Simulation summary

Cd substituting for Cu in delafossite YCuO2 [R-3m] (1 in 7) was studied in r2SCAN, where its computed largest E_g near the Fermi energy equals 1.374 eV and its computed HOMO-LUMO energy gap ΔE_HL equals 0.066 eV. Measurements on undoped YCuO2 (phase not stated) find an optical gap of 3.5 eV. Within r²SCAN+D3(BJ), Bi substituting for Te in K3TaSeTe3 [R3m] (1 in 12) is found to have a computed largest E_g near the Fermi energy of 0.814 eV and a computed HOMO-LUMO energy gap ΔE_HL of 0.338 eV. Within B3LYP, Nb substituting for Ti (site 1 of 2) in monoclinic Cu2Ti3O8 [#12] (1 in 6) (remark: not the ground state) is found to have a computed largest E_g near the Fermi energy of 1.914 eV, a computed HOMO-LUMO energy gap ΔE_HL of 0.000 eV, a net μ_spin per cell of 3 Bohr magnetons and a max. atomic spin moment m_s of 0.674 Bohr magnetons. Neutral H at an interstitial site in monoclinic K2Zn3O4 [#15] (36-atom cell) was studied in EV93, where its computed largest E_g near the Fermi energy equals 1.790 eV and its computed HOMO-LUMO energy gap ΔE_HL equals 0.000 eV. Within HSE06, Rh substituting for Ge in phenacite-type germanium nitride (1 in 18) is found to have a computed largest E_g near the Fermi energy of 1.714 eV, a computed HOMO-LUMO energy gap ΔE_HL of 1.714 eV and a net μ_spin per cell of 1 Bohr magnetons. Sc substituting for Ba in cubic BaSnO3 [Pm-3m] (25% Sc) was studied in HSE06, where its computed largest E_g near the Fermi energy equals 2.740 eV and its computed HOMO-LUMO energy gap ΔE_HL equals 0.000 eV. As measured, undoped BaSnO3 (perovskite, Pm-3m) has a band gap of 3.1 eV. Within HSE06, Ga substituting for Os in monoclinic Rb2OsF2Br4 [#12] (1 in 4) is found to have a computed largest E_g near the Fermi energy of 1.054 eV, a computed HOMO-LUMO energy gap ΔE_HL of 0.000 eV, a net μ_spin per cell of 7 Bohr magnetons and a max. atomic spin moment m_s of 1.512 Bohr magnetons. In substituting for Si in orthorhombic Hf2GeSiO8 [#35] (1 in 4) was studied in HSE06, where its computed largest E_g near the Fermi energy equals 4.363 eV and its computed HOMO-LUMO energy gap ΔE_HL equals 0.000 eV. A neutral Li interstitial in RbCuCl3 [C2/c] (40-atom cell) was studied in B1WC (remark: doubtful: the moment doesn't fit the electron count, so bands are partly filled on this k-mesh), where its computed largest E_g near the Fermi energy equals 2.951 eV, its computed HOMO-LUMO energy gap ΔE_HL equals 0.000 eV, its net μ_spin per cell equals 4 Bohr magnetons and its max. atomic spin moment m_s equals 0.575 Bohr magnetons. Within DD-r²SCANH, K2NaAlP2 [Ibam] is found to have a computed largest E_g near the Fermi energy of 2.994 eV and a computed HOMO-LUMO energy gap ΔE_HL of 2.994 eV. hexagonal CaHgO2 [#194] was studied in HSE06, where its computed largest E_g near the Fermi energy equals 3.848 eV and its computed HOMO-LUMO energy gap ΔE_HL equals 3.848 eV. Within DD-r²SCANH, La4Zr3O12 [R-3] is found to have a computed largest E_g near the Fermi energy of 6.310 eV and a computed HOMO-LUMO energy gap ΔE_HL of 6.310 eV. Ag substituting for Cu (site 2 of 2) in orthorhombic copper(II) tantalate (CuTa2O6) [#71] (1 in 4) was studied in LC-ωPBE (remark: doubtful), where its computed largest E_g near the Fermi energy equals 7.157 eV. Measurements on undoped CuTa2O6 (phase not stated) find a band gap of 2.4 eV. Hf substituting for Ti in cubic ZrTi2H4 [#227] (1 in 16) was studied in B1WC (remark: doubtful: the k-points may have missed a band edge, or a crossing of bands), where its computed largest E_g near the Fermi energy equals 0.579 eV and its computed HOMO-LUMO energy gap ΔE_HL equals 0.579 eV. Within PBEsol, Au substituting for Zn in zinc oxide (ZnO) (1 in 18) is found to have a computed largest E_g near the Fermi energy of 0.498 eV and a computed HOMO-LUMO energy gap ΔE_HL of 0.000 eV. In experiments on undoped ZnO (wurtzite, P63mc), the band gap is 3.35 eV (300 K, direct). Within HSE06, PbZn3S4 [P-43m] is found to have a computed largest E_g near the Fermi energy of 1.530 eV and a computed HOMO-LUMO energy gap ΔE_HL of 1.530 eV.